First-principles data

According to transition-state theory on HSE06-D3(BJ)//r²SCAN+rVV10, (cyclopentadienyl)tris(dimethylamido)hafnium adsorbed on a full inhibitor layer of benzotriazole (bound by benzotriazole + OH* → C6H4N3* + H2O; 4.2 per nm²) on amorphous HfO2 with 6.7 OH per nm² (1.19 nm² cell) (remark: not checked against measurements; one patch of a glass that a learned potential made; with estimated vibrations) has an Arrhenius desorption activation energy of the intact molecule at 250 °C of 0.84 eV, a 150 °C rate constant for desorption as the intact molecule, as log10(k/s⁻¹) of 9.0, a 250 °C rate constant for desorption as the intact molecule, as log10(k/s⁻¹) of 11.0 and a 350 °C rate constant for desorption as the intact molecule, as log10(k/s⁻¹) of 12.3.

According to transition-state theory on HSE06-D3(BJ)//r²SCAN+rVV10, tricarbonyl(trimethylenemethane)ruthenium adsorbed on α-cristobalite SiO2(101) with 4.9 NH2 per nm² (1.63 nm² cell) (remark: not checked against measurements; the slab has a lower form; the surface is metastable, as it has a lower form) has an Arrhenius desorption activation energy of the intact molecule at 250 °C of 0.50 eV, a 150 °C rate constant for desorption as the intact molecule, as log10(k/s⁻¹) of 11.0, a 250 °C rate constant for desorption as the intact molecule, as log10(k/s⁻¹) of 12.1 and a 350 °C rate constant for desorption as the intact molecule, as log10(k/s⁻¹) of 12.9.

According to transition-state theory on r²SCAN+rVV10, tricarbonyl(trimethylenemethane)ruthenium adsorbed on a full inhibitor layer of 1,3-diisopropylimidazol-2-ylidene (bound by IiPr → C9H15N2* + ½ H2; 1.7 per nm²), less one molecule per cell, on bare TiN(100) (1.78 nm² cell) (remark: not checked against measurements; with estimated vibrations) has an Arrhenius desorption activation energy of the intact molecule at 250 °C of 1.44 eV, a log₁₀ of the Arrhenius prefactor for desorption of the intact molecule, in s⁻¹, at 250 °C of 19.7, a 150 °C rate constant for desorption as the intact molecule, as log10(k/s⁻¹) of 2.5, a 250 °C rate constant for desorption as the intact molecule, as log10(k/s⁻¹) of 5.8 and a 350 °C rate constant for desorption as the intact molecule, as log10(k/s⁻¹) of 8.0.